First-principles data

r²SCAN gives interfacial diffusion of Pt at the Cu(111)/TaN(0001) coincidence interface with Ta-terminated WC-type TaN (matched at 4:3 surface cells, rotated by 30°, TaN strained by -0.6% and -0.6%) (remark: this method missed its lab check; an idealized interface; may depend on the cell's width) a diffusion barrier of the Pt_CuV_Cu pair along [1̄01] of 0.89 eV and a diffusion barrier of the Pt_CuV_Cu pair along [12̄1] of 0.89 eV.